Compound & Symmetry & Functional & Average DOS within approximately ±0.2 eV of the Fermi level [states/eV per atom] \\
\hline
Si$_2$GeSn & P3m1 & DFT (PBE) & 0.246 \\